SrPdBr6 (space group R-3, #148)
functional: evGW0@PBEsol
calculated minimum vertical band gap: 2.536 eV

stannite-type Cu2CdGeTe4, constrained to the Cu2CdSnTe4 lattice
functional: HSE06
calculated minimum vertical band gap: 0.493 eV

Bi12SnO20 (space group I23, #197), -3.6% strain applied along the [111] axis
functional: HISS
calculated minimum vertical band gap: 4.588 eV
ΔE vs. the undeformed cell: 4.842 meV/atom
uniaxial stress (+ tensile, − compressive): -2.686 GPa

RbKPdBr4 (space group Pmmm, #47), +1.12% [001]/[100] shear strain
functional: r2SCANh
calculated minimum vertical band gap: 2.320 eV